crystal & space group & system & method & remark & result & observed \\
\hline
GaAlSb2 & Cm & - & DFT (PBEsol) & - & hole mass (harmonic mean over directions) 0.101 m_e & - \\
beta-anhydrous magnesium chloride & - & - & PBEsol+D3(BJ) & - & hole mass (harmonic mean over directions) 0.943 m_e & - \\
10H-zinc monosulfide & P6_3mc & +1.6% biaxial strain parallel to (0001), zero out-of-plane strain & r2SCAN meta-GGA & - & hole mass (harmonic mean over directions) 0.439 m_e; energy relative to the unstrained cell 5.410 meV/atom; mean in-plane stress, positive in tension 2.911 GPa & unstrained ZnS (phase not stated): hole mass 0.57 m_e (weighted average) \\
In7P4As2Sb & Cm & - & r2SCAN meta-GGA & doubtful & hole mass (harmonic mean over directions) 0.093 m_e & - \\
barium yttrium tantalate & P4/mmm & +2% axial strain along [110] at fixed cross-section & DFT (PBEsol) & doubtful & hole mass (harmonic mean over directions) 0.701 m_e & - \\
Ga4TeSe3 & P3m1 & +1% axial strain along [0001] at fixed cross-section & DFT (PBEsol) & - & hole mass (harmonic mean over directions) 0.147 m_e & - \\
SnWO5 & Pmm2 & - & DFT (PBE) & doubtful & hole mass (harmonic mean over directions) 1.860 m_e & - \\
open-framework elemental silicon (Si24) & - & at a pressure of 4 GPa & GLLB-SC & - & hole mass (harmonic mean over directions) 0.316 m_e & Si (phase not stated) at ambient pressure: hole mass 0.16 m_e (smallest effective mass) \\
Hf2N2O & Cm & +6.75% shear strain between [010] and [100] & DFT (PBE) & doubtful & hole mass (harmonic mean over directions) 1.140 m_e & - \\
Zr3Si5C8 & P3m1 & [0001] axis strained uniaxially by +2% & r2SCAN meta-GGA & - & hole mass (harmonic mean over directions) 0.390 m_e & - \\
GaY3N4 & Pm & - & DFT (PBEsol) & - & hole mass (harmonic mean over directions) 0.589 m_e & - \\
TeMoO6 & P4/mbm & at a pressure of 20 GPa & DFT (PBEsol) & doubtful & hole mass (harmonic mean over directions) 1.887 m_e & - \\
Zn3S2Se & I-4m2 & (001) plane strained biaxially by -0.5% & DFT (PBEsol) & - & hole mass (harmonic mean over directions) 0.315 m_e; energy relative to the unstrained cell 0.401 meV/atom; mean in-plane stress, positive in tension -0.432 GPa & - \\
AlSb & F-43m & +1% uniaxial strain along [111] & DFT (PBEsol) & - & hole mass (harmonic mean over directions) 0.172 m_e; energy relative to the unstrained cell 0.802 meV/atom; uniaxial stress, positive in tension 0.895 GPa & unstrained AlSb (F-43m): hole mass 0.4 m_e (mean value) \\
CdBe5Se6 & P3m1 & - & GLLB-SC & - & hole mass (harmonic mean over directions) 0.588 m_e & - \\
zinc blende cadmium monosulfide & F-43m & - & r2SCAN meta-GGA & - & hole mass (harmonic mean over directions) 0.329 m_e & CdS (P63mc): hole mass 0.8 m_e (300 K) \\
marcasite-type RuAs2 & Pnnm & - & DFT (PBEsol) & - & hole mass (harmonic mean over directions) 0.279 m_e & - \\
Ga2S2Te & I4_1md & - & r2SCAN+rVV10 & doubtful & hole mass (harmonic mean over directions) 0.547 m_e & - \\
YInGa4Al2N8 & Pm & [100] axis strained uniaxially by -2.4% & GLLB-SC & - & hole mass (harmonic mean over directions) 1.111 m_e & - \\
Mg5ZnO6 & Cmmm & at a pressure of 8 GPa & DFT (PBEsol) & - & hole mass (harmonic mean over directions) 0.798 m_e & - \\
YAlBN3 & P3m1 & - & r2SCAN meta-GGA & - & hole mass (harmonic mean over directions) 0.936 m_e & - \\
lead zirconate titanate 50/50 & P4/mmm & at a pressure of 12 GPa & mBJ & - & hole mass (harmonic mean over directions) 0.512 m_e & - \\
LiCaGaP2 & I-4m2 & - & DFT (PBEsol) & - & hole mass (harmonic mean over directions) 0.382 m_e; elastic constant C11 147.0 GPa; elastic constant C12 14.23 GPa; elastic constant C13 26.67 GPa; elastic constant C33 118.0 GPa & - \\
ZnSnO2 & P4mm & - & PBEsol+D3(BJ) & - & hole mass (harmonic mean over directions) 1.231 m_e & - \\